DFT results

Y4GaI5 (space group C2/m) by r2SCAN+rVV10 -> wavelength at the reflectance minimum 500 nm, minimum reflectance of the dip 19 %
TiRh₅Ga₄ (space group No. 123) by r²SCAN -> Ti 3d PDOS at E_F (states/eV/Ti atom) 1.22, Rh 4d PDOS at E_F (states/eV/Rh atom) 0.35, Ga 4s PDOS at E_F (states/eV/Ga atom) 0.044, Ga 4p PDOS at E_F (states/eV/Ga atom) 0.10
BaRuIrSi₂ (space group No. 119) by r²SCAN -> mean imaginary part of the interband dielectric function from 800 to 2500 nm 12
NiSbO(PO₄)₂ (space group No. 62) by r2SCAN+U -> electron density-of-states effective mass 3.4 m_e, effective density of states for electrons at room temperature 1.6e+20 per cm³, energy separation to the next conduction band of the same spin 0.00 eV, hole eff. mass 8.9 m_e, hole density-of-states effective mass 6.5 m_e, valence-band effective DOS at room temperature 4.2e+20 per cm³
CaRuIrGe₂ (space group No. 119) by r²SCAN -> L* value 73, color coordinate a* 3, CIE 1976 b* coordinate 7, chroma in the CIE L*a*b* colour space 7
NiSe2 (space group P-3m1) by r2SCAN+rVV10 -> L* value 84, color coordinate a* -4, CIE 1976 b* coordinate 2, chroma in the CIE L*a*b* colour space 4
CoPtCu (space group P4/nmm) by r²SCAN -> ε_1 at 633 nm -13, imaginary permittivity ε″ at 633 nm 23
CaAuGe₂ (space group No. 63) by r²SCAN -> number of 5d electrons per gold atom in filled states 9.6, occupied Au 5d band centre relative to E_F -5.52 eV, number of 4s electrons per germanium atom in filled states 1.6, occupied Ge 4s band centre relative to E_F -8.80 eV, number of 4p electrons per germanium atom in filled states 3.2, occupied Ge 4p band centre relative to E_F -3.46 eV
NaCd₂Cl₅ (space group No. 63) by r2SCAN+rVV10 -> shortest Cd–Cl distance 2.54 Å, shortest Na–Cl distance 2.70 Å
Ta₃Mo₂Ir (space group No. 65) by r²SCAN -> enthalpy of formation -0.42 eV per atom
Li₂HgGeF₈ (space group No. 12) by r2SCAN shifted to the HSE06 gap -> index of refraction for b-polarized light (589 nm) 1.48, refractive index at 589 nm nearly normal to the ab plane 1.51, real part of the refractive index at 589 nm with the electric field 4° off the a axis 1.57
Pt₂AuAl₂ (space group No. 127) by r²SCAN -> imaginary part of the interband dielectric function at 3 eV 14, imaginary part of the interband dielectric function at 5 eV 6.0
Sr₂MgHfS₅ (space group No. 36) by r2SCAN shifted to the HSE06 gap -> RI (long-wavelength limit) 2.33, optical dielectric constant 5.41, 589 nm refractive index 2.47, birefringence Δn at long wavelengths 0.114, birefringence at a wavelength of 589 nm 0.158, direct optical absorption onset E_onset at 1 μm⁻¹ 2.63 eV
Bi₂GaTaO₇ (space group No. 74) by r²SCAN -> elastic shear modulus 74.9 GPa, elastic modulus (E) 198 GPa, transverse contraction ratio 0.32, density 9.16 g/cc, modulus of hydrostatic compression 182 GPa, A_U 0.10
Ac₂GeTe (space group No. 166) by r2SCAN+rVV10 -> imaginary part of the interband dielectric function at 0.5 eV 13, imaginary part of the interband dielectric function at 0.75 eV 10, imaginary part of the interband dielectric function at 1 eV 9.5, imaginary part of the interband dielectric function at 1.25 eV 9.8, imaginary part of the interband dielectric function at 1.5 eV 9.4, imaginary part of the interband dielectric function at 2 eV 6.8
TiCoIr₂ (space group No. 123) by r²SCAN -> Ti 3d PDOS at E_F (states/eV/Ti atom) 0.40, Co 3d PDOS at E_F (states/eV/Co atom) 0.95, Ir 5d PDOS at E_F (states/eV/Ir atom) 0.59